Simulation summary

formula, symmetry, theory, result
Ca2Rh5SiB2, P4/mbm, DFT-r2SCAN, EFG tensor eigenvalue Vzz for B -0.09 ×10²¹ V/m²; quadrupole asymmetry parameter for boron 0.15; magnitude of the B quadrupole coupling constant 0.089 MHz; B NQR frequency ν_NQR (highest line) 0.045 MHz
La6Pt2AuN, P2_1/c, DFT-r2SCAN, EFG tensor eigenvalue Vzz for N 1.88 ×10²¹ V/m²; quadrupole asymmetry parameter for nitrogen 0.72; magnitude of the N quadrupole coupling constant 0.928 MHz; N NQR frequency ν_NQR (highest line) 0.863 MHz
LaNiIrGe2, I-4m2, DFT-r2SCAN, EFG tensor eigenvalue Vzz for La -5.01 ×10²¹ V/m²; quadrupole asymmetry parameter for lanthanum 0.00; magnitude of the La quadrupole coupling constant 24.9 MHz; La NQR frequency ν_NQR (highest line) 5.34 MHz; EFG tensor eigenvalue Vzz for Ni -4.11 ×10²¹ V/m²; quadrupole asymmetry parameter for nickel 0.00
CH6MnN10, P2_1/c, r2SCAN+rVV10, EFG tensor eigenvalue Vzz for Mn -0.64 ×10²¹ V/m²; quadrupole asymmetry parameter for manganese 0.62; magnitude of the Mn quadrupole coupling constant 5.08 MHz; Mn NQR frequency ν_NQR (highest line) 1.43 MHz; EFG tensor eigenvalue Vzz for C 4.24 ×10²¹ V/m²; quadrupole asymmetry parameter for carbon 0.02
K2Hg2PtCl8, C2/m, r2SCAN+rVV10, EFG tensor eigenvalue Vzz for K -0.90 ×10²¹ V/m²; quadrupole asymmetry parameter for potassium 0.24; magnitude of the K quadrupole coupling constant 1.32 MHz; K NQR frequency ν_NQR (highest line) 0.664 MHz
LaPu2N4, Cmc2_1, DFT-r2SCAN, EFG tensor eigenvalue Vzz for La -4.34 ×10²¹ V/m²; quadrupole asymmetry parameter for lanthanum 0.75; magnitude of the La quadrupole coupling constant 21.6 MHz; La NQR frequency ν_NQR (highest line) 4.36 MHz
KNaTiF6, P312, DFT-r2SCAN, EFG tensor eigenvalue Vzz for F 4.60 ×10²¹ V/m²; quadrupole asymmetry parameter for fluorine 0.11
Y3ScSn2, Ibam, DFT-r2SCAN, EFG tensor eigenvalue Vzz for Sc -1.84 ×10²¹ V/m²; quadrupole asymmetry parameter for scandium 0.51; magnitude of the Sc quadrupole coupling constant 9.81 MHz; Sc NQR frequency ν_NQR (highest line) 2.05 MHz; EFG tensor eigenvalue Vzz for Sn 2.70 ×10²¹ V/m²; quadrupole asymmetry parameter for tin 0.22